[PBE0] AlIn₃P₃Sb [Pm, monoclinic], [100] axis strained uniaxially by +2.4%: calculated band gap = 1.4 eV
[DFT-PBEsol] HfSi₂C₃ [Pmm2, orthorhombic]: calculated band gap = 0.2 eV
[MACE-MPA-0 (machine-learned potential)] LiBa₂RuO₆ [Fm3̄m, cubic]: ΔH_f = -2.0 eV/atom
[mBEEF] Ta₂NbW₃C₄ [Pm, monoclinic]: average DOS within approximately ±0.4 eV of the Fermi level = 0.426 states/eV per atom
[DFT-PBEsol] AgBS₂ [P2₁, monoclinic]: ΔH_f = -0.2 eV/atom
[DFT-PBEsol] TaAgPd [Ama2, orthorhombic]: average distance d_avg from Ag to the 10 nearest atoms = 2.808 Å
[PET-OMAD-S (machine-learned potential)] Cd2Zn2SeTe3 [R3m]: c44 = 15.24 GPa, VRH Poisson's ratio = 0.330, longitudinal sound velocity v_l (polycrystalline) = 3.496 km/s, polycrystalline transverse sound velocity = 1.762 km/s, elastic Debye temperature θ_D = 190.2 K
[MACE-MPA-0 (machine-learned potential)] NbNi₅ [Cmmm, orthorhombic]: bulk elastic modulus = 211 GPa
[hybrid DFT (HSE06)] In4AlP4Sb [R3m] (remark: doubtful: it includes the strain energy of another functional's geometry): ΔH_f = -0.3 eV/atom
[hybrid DFT (HSE06)] Rb₂ZrCl₂I₄ [C2/m, monoclinic], (001) plane strained biaxially by +1.5%: lattice parameter a = 13.40 Å, b = 8.398 Å, lattice parameter c = 6.799 Å, density ρ = 3.728 g/cc, mean nearest-neighbour distance = 2.875 Å, minimum distance from Zr to its nearest neighbors = 2.440 Å
[DFT-PBEsol] ScTe₂ [P1̄, triclinic]: average DOS within approximately ±0.4 eV of the Fermi level = 0.267 states/eV per atom, highest Γ-point phonon frequency of the simulation cell = 242.8 cm^-1
[r²SCAN+D3(BJ)] K₄SeSO₆ [P3m1, trigonal]: highest Γ-point phonon frequency of the simulation cell = 969.5 cm^-1
[HSE06+BSE] CAS2 (CaAl₂Si₂O₈) [P3̄, trigonal]: lowest direct exciton binding energy = 0.969 eV, lowest bright exciton energy = 5.894 eV, n at 589 nm including e–h interaction = 1.675; vs experimental value: CaAl2Si2O8 (anorthite, P-1): refractive index = 1.59 (at 589 nm, average index)
[hybrid DFT (HSE06)] Ir₂ZnSi [P4/mmm, tetragonal]: calculated band gap = 0.0 eV
[r²SCAN+rVV10] Sb₃GaN₂As₂ [Amm2, orthorhombic]: average DOS within approximately ±0.2 eV of the Fermi level = 0.141 states/eV per atom
[DFT-PBEsol] Zr₂Si₃C₅ [I4̄m2, tetragonal]: ΔH_f = -0.1 eV/atom
[HISS] PtZnSi₄N₄ [P4₂/mcm, tetragonal] (remark: without LO-TO splitting): top zone-centre optical mode = 1428 cm^-1
[WC] Pd₂CuSn₂ [P3̄m1, trigonal], lattice fixed to that of Pd₂AgSn₂: average DOS within approximately ±0.2 eV of the Fermi level = 0.292 states/eV per atom
[DFT-PBEsol] Ca₂AuCu₃ [Cm, monoclinic]: calculated band gap = 0.0 eV
[hybrid DFT (HSE06)] MoPtNi2 [I4/mmm]: calculated band gap = 0.0 eV
[DFT (r2SCAN)] Ca2Au2PSb [P3m1], at 3 GPa: volume per atom = 22 Å^3/atom
[DFT (LDA)] FeNiCu₂ [P4mm, tetragonal]: average DOS within approximately ±0.2 eV of the Fermi level = 0.750 states/eV per atom, average band velocity magnitude at E_F = 3.632 10⁵ m/s, spin polarisation of the electronic states near the Fermi level = -38.81 %, largest atomic spin magnetic moment = 2.408 μ_B
[M08-HX] calcite-type cadmium carbonate, under an applied pressure of 6 GPa: calculated band gap = 8.4 eV
[optB88-vdW] mercury telluride (HgTe) [P3₂21, trigonal], shear strain of +1.2% between the [112̄0] and [0001] directions: softest optical mode frequency at q = 0 (negative if unstable) = 23.14 cm^-1
[DFT (r2SCAN)] NaCaTeI [R3m, rhombohedral]: ΔH_f = -1.7 eV/atom
[DFT-PBEsol] GaAlAsSb [P3m1, trigonal], under an applied pressure of 6 GPa: calculated band gap = 0.5 eV
[DFT (r2SCAN)] AgInSn [P4₂/mmc, tetragonal]: density ρ = 7.654 g/cc, mean nearest-neighbour distance = 2.887 Å, lattice parameter a = 4.696 Å, lattice parameter c = 6.718 Å, mean distance between the silver site and the 8 closest atoms = 2.887 Å
[rVV10] ZrTa3Si4Te4 [I4mm], +2.4% biaxial strain in the (001) plane: average DOS within approximately ±0.4 eV of the Fermi level = 0.405 states/eV per atom, energy relative to the unstrained structure = 14.43 meV atom⁻¹, half-trace of the in-plane stress tensor (compression negative) = 4.158 GPa
[DFT (LDA)] ZrPtPdAu [Pmmm, orthorhombic]: ΔH_f = -0.7 eV/atom
[WC] L12 PtNi₃ [Pm3̄m, cubic], (001) plane strained biaxially by +1.5%: average DOS within approximately ±0.2 eV of the Fermi level = 1.645 states/eV per atom, average band velocity magnitude at E_F = 2.529 10⁵ m/s, spin polarisation of the electronic states near the Fermi level = -64.09 %, largest atomic spin magnetic moment = 0.734 μ_B
[optB86b-vdW] SrCu₂O₂ [I4₁/amd, tetragonal], [001] axis strained uniaxially by +2%: energy relative to the unstrained structure = 2.411 meV atom⁻¹, stress along the uniaxial loading direction (positive for tension) = 2.640 GPa
[PET-MAD-S 1.6 (machine-learned potential)] SrZnOS [P63mc]: volume per atom = 19 Å^3/atom